Simulation summary

1. Ba8Sr6Ir intermetallic (R-3): HSE12s density of states within about 0.4 eV of the Fermi level 1.106 states/eV per atom
2. ruthenium iridium oxide (RuIrO4) (Cmmm), F_O center (next to 2 Ir and 1 Ru), on 1 of 16 sublattice sites: HISS density of states within about 0.4 eV of the Fermi level 0.232 states/eV per atom
3. AgAl7 (R-3m), Ga substituting for Al (site 1 of 4), 1 in 28: DFT-HSE06 density of states within about 0.4 eV of the Fermi level 0.318 states/eV per atom
4. La2Ag3GaAl4 intermetallic (P-4m2), neutral V_Al center (site 3 of 3), cell size N_atoms = 30: DFT-HSE06 density of states within about 0.4 eV of the Fermi level 0.442 states/eV per atom
5. MgLa3Bi5 (P63/mcm), Cd substituting for Bi (8-fold site), 1 in 20: DFT-HSE06 density of states within about 0.4 eV of the Fermi level 0.459 states/eV per atom
6. tantalum niobium carbide (Ta5NbC3) (P3m1), Mo_Ta center (site 4 of 5), on 1 of 20 sublattice sites: DFT-r2SCAN density of states within about 0.4 eV of the Fermi level 0.287 states/eV per atom
7. Y5Si3 (P63/mcm): r2SCAN+D3(BJ)-ATM density of states within about 0.4 eV of the Fermi level 0.560 states/eV per atom
8. W3CrCN3 (P3m1), neutral H interstitial, 32-atom cell: r2SCAN+rVV10 density of states within about 0.4 eV of the Fermi level 0.515 states/eV per atom
9. Ti2Nb2Mo2CoCu (P-4m2): HISS density of states within about 0.4 eV of the Fermi level 0.536 states/eV per atom, spin polarisation near the Fermi level 17.62 %, largest spin moment on one atom 1.762 μB
10. Ba2Sr3InGa5 (P-6m2), neutral Ba vacancy, 33-atom cell: DFT-PBEsol density of states within about 0.4 eV of the Fermi level 0.649 states/eV per atom
11. VHf2SeS5 (Cm): rVV10 density of states within about 0.4 eV of the Fermi level 0.414 states/eV per atom, spin polarisation near the Fermi level 84.02 %, largest spin moment on one atom 1.109 μB, energy of mixing from VHf2Se6 and VHf2S6 in the P-31m structure -0.188 meV/atom
12. Y8GaP3Se4 (R-3m), Cl_Se center (site 2 of 2), on 1 of 8 sublattice sites: DFT-r2SCAN density of states within about 0.4 eV of the Fermi level 0.305 states/eV per atom
13. L21 TiFe2Ga, neutral V_Ga center, cell size N_atoms = 32: BEEF-vdW density of states within about 0.4 eV of the Fermi level 0.734 states/eV per atom, spin polarisation near the Fermi level -35.98 %, net spin moment of the cell 11.55 μB, largest spin moment on one atom 1.709 μB
14. Hf4AlC2Sb (P-6m2), Ge_Sb center, on 1 of 4 sublattice sites: SOGGA density of states within about 0.4 eV of the Fermi level 0.353 states/eV per atom
15. strontium nickel copper phosphide (Sr2NiCuP2) (P-6m2): DFT-PBEsol density of states within about 0.4 eV of the Fermi level 0.432 states/eV per atom
16. Co6Pd intermetallic (R-3m), Ni_Co center (site 1 of 3), 16.7% Ni substitution: AM05 density of states within about 0.4 eV of the Fermi level 1.171 states/eV per atom, spin polarisation near the Fermi level -68.66 %, net spin moment of the cell 9.349 μB, largest spin moment on one atom 1.779 μB
17. Mg7Ga4 intermetallic (P-6m2), Pb_Ga center (11-fold site), on 1 of 12 sublattice sites: DFT-PBEsol density of states within about 0.4 eV of the Fermi level 0.329 states/eV per atom
18. copper germanide (Cu5Ge) (C2/m), neutral V_Cu center (site 1 of 3), cell size N_atoms = 36: DFT-HSE06 density of states within about 0.4 eV of the Fermi level 0.235 states/eV per atom
19. Ti3CN2 (P4/nmm), neutral V_N center (site 2 of 2), cell size N_atoms = 48: DFT-PBEsol density of states within about 0.4 eV of the Fermi level 0.328 states/eV per atom
20. BaPdZn2 intermetallic (Cmcm), Co_Pd center, on 1 of 8 sublattice sites: DFT-HSE06 density of states within about 0.4 eV of the Fermi level 0.440 states/eV per atom
21. Ca2IrRhGe4 (Amm2): mBEEF density of states within about 0.4 eV of the Fermi level 0.407 states/eV per atom
22. Zr10Ga3Bi3 (P-62m), neutral Zr vacancy (next to 2 Bi, 3 Ga and 10 Zr), 32-atom cell: HSE03 density of states within about 0.4 eV of the Fermi level 0.525 states/eV per atom
23. Ag2ZnAsS4 (I-4), Si substituting for As, 1 in 4: HSE12 (remark: doubtful: the cells may differ in a second way, such as a distortion that only some of them made, so their differences needn't come from the stated change) density of states within about 0.4 eV of the Fermi level 0.130 states/eV per atom
24. MgCu2-type YbPt2, Ir_Pt center, on 1 of 16 sublattice sites: DFT-PBEsol (remark: doubtful) density of states within about 0.4 eV of the Fermi level 4.295 states/eV per atom
25. Ca2NbPt3Ge4 (C222): DFT-r2SCAN density of states within about 0.4 eV of the Fermi level 0.414 states/eV per atom
26. TiV2 (Fd-3m), Ta substituting for Ti, 1 in 8: DFT-PBEsol density of states within about 0.4 eV of the Fermi level 2.016 states/eV per atom
27. thallium iron sulfide (Tl2Fe3S4) (C2/m), neutral Fe_Tl center, cell size N_atoms = 36: DFT-PBEsol (remark: doubtful) density of states within about 0.4 eV of the Fermi level 0.782 states/eV per atom, spin polarisation near the Fermi level -8.79 %, net spin moment of the cell 5.006 μB, largest spin moment on one atom 2.175 μB
28. UCoGa5 intermetallic (P4/mmm): r2SCAN+rVV10 density of states within about 0.4 eV of the Fermi level 0.741 states/eV per atom
29. CrPd6Ga intermetallic (P4/mmm), Pt_Pd center (next to 4 Cr and 8 Pd), on 1 of 24 sublattice sites: DFT-r2SCAN density of states within about 0.4 eV of the Fermi level 0.932 states/eV per atom, spin polarisation near the Fermi level 33.31 %, net spin moment of the cell 11.41 μB, largest spin moment on one atom 3.315 μB
30. Mg3Y4Ru2 intermetallic (P2/m), neutral Mg_Ru center, cell size N_atoms = 36: r2SCAN+SOC density of states within about 0.4 eV of the Fermi level 0.773 states/eV per atom
31. Sr2Pt4CuAl3 intermetallic (P-4m2): MS0 density of states within about 0.4 eV of the Fermi level 0.436 states/eV per atom
32. Cr3Si-type Nb3Sb, neutral V_Sb center, cell size N_atoms = 32: DFT-PBEsol density of states within about 0.4 eV of the Fermi level 0.963 states/eV per atom